Calculated properties

Crystal & System & Method & Remark & 0 K thermochemical threshold energy [eV] \\
\hline
gas-phase dissociative ionization e⁻ + BMe2(NC4H8) → BMe2 + NC4H8⁺ (rearranged) + 2 e⁻ & ligand: pyrrolidino & B2GP-PLYP-D3(BJ)//ωB97X-D3(BJ) & not checked against measurements & 10.46 \\
the gas-phase ion-pair formation e⁻ + AsMe2(SiMe3) → AsMe2⁻ + SiMe3⁺ + e⁻ & - & PBE0-D3(BJ)//ωB97X-D3(BJ) & not checked against measurements & 8.44 \\
gas-phase dissociative electron attachment e⁻ + SeCl(OSiMe3) → Se(OSiMe3) + Cl⁻ & - & PBE0-D3(BJ)//ωB97X-D3(BJ) & not checked against measurements & -0.83 \\
gas-phase dissociative ionization e⁻ + Zr(NMe2)3(SMe) → Zr(NMe2)3 + SMe⁺ (rearranged) + 2 e⁻ & - & ωB97M-V//ωB97X-D3(BJ) & not checked against measurements & 11.71 \\
gas-phase dissociative ionization e⁻ + MgCp2(NH3) → MgCp(NH3)⁺ + Cp + 2 e⁻ & - & PBE0-D3(BJ)//ωB97X-D3(BJ) & not checked against measurements & 8.01 \\
gas-phase ion-pair formation e⁻ + Ni(NMe2) → Ni⁻ + NMe2⁺ (rearranged) + e⁻ & - & ωB97M-V//ωB97X-D3(BJ) & not checked against measurements; the double hybrid and the other functionals disagree & 6.94 \\
gas-phase dissociative ionization e⁻ + MnCp(C2Me2)(CO) → MnCp(CO)⁺ + MeC≡CMe + 2 e⁻ & C2Me2: 2-butyne & B2GP-PLYP-D3(BJ)//ωB97X-D3(BJ) & not checked against measurements; a ground state's spin is unsure; spin-contaminated & 7.15 \\
gas-phase dissociative ionization e⁻ + Te(NH2)(NHtBu) → Te(NHtBu)⁺ + NH2 + 2 e⁻ & - & CCSD(T)//ωB97X-D3(BJ) & not checked against measurements; a ground state's spin is unsure & 9.67 \\
the gas-phase dissociative ionization e⁻ + LaCl3(NMe3) → LaCl2(NMe3) + Cl⁺ + 2 e⁻ & - & B2GP-PLYP-D3(BJ)//ωB97X-D3(BJ) & not checked against measurements & 18.58 \\
gas-phase ion-pair formation e⁻ + SeMe(NEt2) → Se(NEt2)⁺ + CH3⁻ + e⁻ & - & B2GP-PLYP-D3(BJ)//ωB97X-D3(BJ) & not checked against measurements & 9.56 \\
gas-phase dissociative electron attachment e⁻ + MnEt(CO)5 → MnEt(CO)4⁻ (rearranged) + CO & - & PBE0-D3(BJ)//ωB97X-D3(BJ) & not checked against measurements & -0.54 \\
gas-phase ion-pair formation e⁻ + TiCl3(Me-amd) → TiCl2(Me-amd)⁺ + Cl⁻ + e⁻ & Me-amd: N,N'-dimethylacetamidinato & PBE0-D3(BJ)//ωB97X-D3(BJ) & not checked against measurements & 6.59 \\
gas-phase dissociative electron attachment e⁻ + SnCl3(hfac) → SnCl2(hfac) + Cl⁻ & hfac: hexafluoroacetylacetonato & B2GP-PLYP-D3(BJ)//ωB97X-D3(BJ) & not checked against measurements & -0.15 \\
gas-phase dissociative ionization e⁻ + Hf(NH2)2(NMe2) → Hf(NH2)2 + NMe2⁺ (rearranged) + 2 e⁻ & - & ωB97M-V//ωB97X-D3(BJ) & not checked against measurements; the spin-orbit correction may lower a closed shell slightly too much & 9.46 \\
gas-phase dissociative ionization e⁻ + InCpCl2 → InCl2 + Cp⁺ + 2 e⁻ & - & CCSD(T)//ωB97X-D3(BJ) & not checked against measurements & 10.67 \\
gas-phase ion-pair formation e⁻ + LaH(tBu)2 → La(tBu)2⁺ + H⁻ + e⁻ & - & r²SCAN-D4//ωB97X-D3(BJ) & not checked against measurements & 6.67 \\